crystal & space group & case & theory & remark & result & experimental value \\
\hline
ZrTe2 & R-3m & - & rev-vdW-DF2 & - & single-crystal elastic constant C13 11.10 GPa; single-crystal elastic constant C33 35.80 GPa; single-crystal elastic constant C44 4.68 GPa; ν (Hill average) 0.294 & - \\
TiMnPd6 & P4/mmm & pressurized to 10 GPa & DFT (PBEsol) & - & single-crystal elastic constant C13 206.5 GPa; single-crystal elastic constant C33 316.4 GPa; single-crystal elastic constant C44 137.5 GPa; max. atomic spin moment ms 3.843 μB; ν (Hill average) 0.326; longitudinal sound velocity vl (polycrystalline) 5.752 km s⁻¹ & - \\
Cs2AgAuSe2 & P-6m2 & - & LDA+SOC & - & single-crystal elastic constant C13 17.77 GPa; single-crystal elastic constant C33 47.75 GPa; single-crystal elastic constant C44 15.83 GPa; ν (Hill average) 0.308; longitudinal sound velocity vl (polycrystalline) 3.058 km s⁻¹; polycrystalline shear wave velocity 1.610 km s⁻¹ & - \\
In4Al2PAs5 & P3m1 & - & r2SCAN meta-GGA & - & single-crystal elastic constant C13 32.68 GPa; single-crystal elastic constant C33 136.0 GPa; single-crystal elastic constant C44 27.22 GPa; ν (Hill average) 0.280; calculated Vickers hardness (empirical relation) 5.055 GPa; longitudinal sound velocity vl (polycrystalline) 4.736 km s⁻¹ & - \\
Ni2CoAl3 & P3m1 & - & r2SCAN meta-GGA & - & single-crystal elastic constant C13 72.25 GPa; single-crystal elastic constant C33 323.1 GPa; single-crystal elastic constant C44 68.46 GPa; max. atomic spin moment ms 1.707 μB; ν (Hill average) 0.291; longitudinal sound velocity vl (polycrystalline) 6.385 km s⁻¹ & - \\
Re2Sn2S7Se & P3m1 & - & rVV10 & - & single-crystal elastic constant C13 18.05 GPa; single-crystal elastic constant C33 42.14 GPa; single-crystal elastic constant C44 12.44 GPa; max. atomic spin moment ms 0.720 μB; ν (Hill average) 0.290 & - \\
Mn5Ga2Al & I4/mmm & - & rVV10 & not the ground state & single-crystal elastic constant C13 136.3 GPa; single-crystal elastic constant C33 175.3 GPa; single-crystal elastic constant C44 118.1 GPa; max. atomic spin moment ms 2.212 μB; E_MAE (easy axis > 0) 0.173 meV per atom; magneto-crystalline anisotropy energy (MAE) per volume (positive values favour an easy axis) 2.161 MJ/m³ & - \\
Mg3Cd2ZnS6 & P3m1 & - & DFT (PBEsol) & - & single-crystal elastic constant C13 44.60 GPa; single-crystal elastic constant C33 97.56 GPa; single-crystal elastic constant C44 16.81 GPa; ν (Hill average) 0.360; longitudinal sound velocity vl (polycrystalline) 5.064 km s⁻¹; polycrystalline shear wave velocity 2.371 km s⁻¹ & - \\
Sr4MgO5 & I4/m & - & DFT (PBEsol) & - & single-crystal elastic constant C13 50.81 GPa; single-crystal elastic constant C33 184.0 GPa; single-crystal elastic constant C44 56.73 GPa; ν (Hill average) 0.240; longitudinal sound velocity vl (polycrystalline) 6.072 km s⁻¹; polycrystalline shear wave velocity 3.550 km s⁻¹ & - \\
Co2Fe2PtNi3 & I4mm & - & DFT (PBEsol) & - & single-crystal elastic constant C13 176.1 GPa; single-crystal elastic constant C33 342.9 GPa; single-crystal elastic constant C44 147.0 GPa; max. atomic spin moment ms 2.690 μB; ν (Hill average) 0.292; longitudinal sound velocity vl (polycrystalline) 5.848 km s⁻¹ & - \\
Co2PtNiN & P4/mmm & at 10 GPa & r2SCAN meta-GGA & - & single-crystal elastic constant C13 176.3 GPa; single-crystal elastic constant C33 453.8 GPa; single-crystal elastic constant C44 76.04 GPa; max. atomic spin moment ms 1.714 μB; ν (Hill average) 0.333; longitudinal sound velocity vl (polycrystalline) 5.834 km s⁻¹ & - \\
ScSbSeTe2 & R3m & - & rVV10 & - & single-crystal elastic constant C13 22.02 GPa; single-crystal elastic constant C33 55.55 GPa; single-crystal elastic constant C44 21.27 GPa; ν (Hill average) 0.257 & - \\
Hg2SnSiP4 & I-4 & - & r2SCAN meta-GGA & - & single-crystal elastic constant C13 59.38 GPa; single-crystal elastic constant C33 103.9 GPa; single-crystal elastic constant C44 50.99 GPa; ν (Hill average) 0.283; longitudinal sound velocity vl (polycrystalline) 4.554 km s⁻¹; polycrystalline shear wave velocity 2.506 km s⁻¹ & - \\
IrPt & I41/amd & - & DFT (PBEsol) & - & single-crystal elastic constant C13 254.6 GPa; single-crystal elastic constant C33 510.9 GPa; single-crystal elastic constant C44 176.4 GPa; ν (Hill average) 0.303; longitudinal sound velocity vl (polycrystalline) 4.963 km s⁻¹; polycrystalline shear wave velocity 2.640 km s⁻¹ & - \\
HfZrB2 & P4/mmm & - & DFT (PBEsol) & - & single-crystal elastic constant C13 61.51 GPa; single-crystal elastic constant C33 406.2 GPa; single-crystal elastic constant C44 52.04 GPa; ν (Hill average) 0.288; longitudinal sound velocity vl (polycrystalline) 5.830 km s⁻¹; polycrystalline shear wave velocity 3.180 km s⁻¹ & - \\
UFe2Si2 & I4/mmm & - & DFT (PBEsol) & - & single-crystal elastic constant C13 116.5 GPa; single-crystal elastic constant C33 336.8 GPa; single-crystal elastic constant C44 113.8 GPa; max. atomic spin moment ms 0.418 μB; ν (Hill average) 0.310 & - \\
Cs2MgGeS4 & I-42m & - & DFT (PBEsol) & - & single-crystal elastic constant C13 7.13 GPa; single-crystal elastic constant C33 103.0 GPa; single-crystal elastic constant C44 8.22 GPa; ν (Hill average) 0.294; longitudinal sound velocity vl (polycrystalline) 3.366 km s⁻¹; polycrystalline shear wave velocity 1.819 km s⁻¹ & - \\
ScZrP2 & R-3m & - & r2SCAN meta-GGA & - & single-crystal elastic constant C13 82.57 GPa; single-crystal elastic constant C33 195.5 GPa; single-crystal elastic constant C44 98.17 GPa; ν (Hill average) 0.235; longitudinal sound velocity vl (polycrystalline) 7.132 km s⁻¹; polycrystalline shear wave velocity 4.196 km s⁻¹ & - \\
Fe13CoIr2 & P4/mmm & - & r2SCAN meta-GGA & - & single-crystal elastic constant C13 156.1 GPa; single-crystal elastic constant C33 296.5 GPa; single-crystal elastic constant C44 119.1 GPa; max. atomic spin moment ms 2.951 μB; ν (Hill average) 0.302; longitudinal sound velocity vl (polycrystalline) 5.711 km s⁻¹ & - \\
Co3Ru2 & P4/mmm & - & r2SCAN meta-GGA & - & single-crystal elastic constant C13 165.9 GPa; single-crystal elastic constant C33 223.5 GPa; single-crystal elastic constant C44 182.7 GPa; max. atomic spin moment ms 1.976 μB; ν (Hill average) 0.270; longitudinal sound velocity vl (polycrystalline) 5.655 km s⁻¹ & - \\
RuPtAl2 & P4/mmm & - & DFT (PBEsol) & - & single-crystal elastic constant C13 152.7 GPa; single-crystal elastic constant C33 336.0 GPa; single-crystal elastic constant C44 124.6 GPa; ν (Hill average) 0.267; longitudinal sound velocity vl (polycrystalline) 5.955 km s⁻¹; polycrystalline shear wave velocity 3.357 km s⁻¹ & - \\
As2O3 & P-421c & - & r2SCAN meta-GGA & - & single-crystal elastic constant C13 3.25 GPa; single-crystal elastic constant C33 112.4 GPa; single-crystal elastic constant C44 6.44 GPa; ν (Hill average) 0.191; longitudinal sound velocity vl (polycrystalline) 2.693 km s⁻¹; polycrystalline shear wave velocity 1.664 km s⁻¹ & As2O3 (amorphous): Poisson's ratio = 0.32 \\
RuCo5 & P-62m & - & r2SCAN meta-GGA & - & single-crystal elastic constant C13 114.6 GPa; single-crystal elastic constant C33 373.8 GPa; single-crystal elastic constant C44 74.56 GPa; max. atomic spin moment ms 1.940 μB; ν (Hill average) 0.353; longitudinal sound velocity vl (polycrystalline) 5.673 km s⁻¹ & - \\
CaCu2Ga & R-3m & same cell size and shape as CaCu2Al & r2SCAN meta-GGA & - & single-crystal elastic constant C13 14.47 GPa; single-crystal elastic constant C33 86.10 GPa; single-crystal elastic constant C44 14.35 GPa; ν (Hill average) 0.273; longitudinal sound velocity vl (polycrystalline) 4.447 km s⁻¹; polycrystalline shear wave velocity 2.487 km s⁻¹ & - \\